Simulation summary

Formula; Symmetry; Method; Result
tetragonal Nb2Pd; #129; r2SCAN; "Drude plasma frequency 4.92 eV; root-mean-square Fermi velocity 4.54 ×10⁵ m/s; product of electrical resistivity ρ and carrier mean free path λ 10.0 ×10⁻¹⁶ Ω m²; lowest plasma frequency ω_p 3.94 eV; ω_p,max 5.34 eV; ρ × λ (best axis) 8.48 ×10⁻¹⁶ Ω m²"
triclinic C26H22N6S8; #2; r2SCAN+rVV10; "Drude plasma frequency 0.47 eV; root-mean-square Fermi velocity 1.55 ×10⁵ m/s; product of electrical resistivity ρ and carrier mean free path λ 372 ×10⁻¹⁶ Ω m²; lowest plasma frequency ω_p 0.04 eV; ω_p,max 0.79 eV; ρ × λ (best axis) 135 ×10⁻¹⁶ Ω m²"
AgIr2S4; Fd-3m; r2SCAN; "Drude plasma frequency 2.09 eV; root-mean-square Fermi velocity 2.03 ×10⁵ m/s; product of electrical resistivity ρ and carrier mean free path λ 24.2 ×10⁻¹⁶ Ω m²"
orthorhombic CuAgSn; #71; r2SCAN; "Drude plasma frequency 6.95 eV; root-mean-square Fermi velocity 9.60 ×10⁵ m/s; product of electrical resistivity ρ and carrier mean free path λ 10.5 ×10⁻¹⁶ Ω m²; lowest plasma frequency ω_p 6.67 eV; ω_p,max 7.46 eV; ρ × λ (best axis) 8.98 ×10⁻¹⁶ Ω m²"
K3LaF7; Cm; r2SCAN; "Drude plasma frequency 1.05 eV; root-mean-square Fermi velocity 2.38 ×10⁵ m/s; product of electrical resistivity ρ and carrier mean free path λ 114 ×10⁻¹⁶ Ω m²; lowest plasma frequency ω_p 0.09 eV; ω_p,max 1.82 eV; ρ × λ (best axis) 38.3 ×10⁻¹⁶ Ω m²"
CoMn5S8; F-43m; r2SCAN; "Drude plasma frequency 1.71 eV; root-mean-square Fermi velocity 2.23 ×10⁵ m/s; product of electrical resistivity ρ and carrier mean free path λ 42.4 ×10⁻¹⁶ Ω m²; transport spin polarization 100 %"
orthorhombic CaSc3Se4; #65; r2SCAN; "Drude plasma frequency 4.27 eV; root-mean-square Fermi velocity 5.18 ×10⁵ m/s; product of electrical resistivity ρ and carrier mean free path λ 14.9 ×10⁻¹⁶ Ω m²; lowest plasma frequency ω_p 4.13 eV; ω_p,max 4.46 eV; ρ × λ (best axis) 14.0 ×10⁻¹⁶ Ω m²"
hexagonal Y3PdGa3Si2; #189; r2SCAN; "Drude plasma frequency 3.39 eV; root-mean-square Fermi velocity 4.85 ×10⁵ m/s; product of electrical resistivity ρ and carrier mean free path λ 22.2 ×10⁻¹⁶ Ω m²; lowest plasma frequency ω_p 3.05 eV; ω_p,max 3.55 eV; ρ × λ (best axis) 21.0 ×10⁻¹⁶ Ω m²"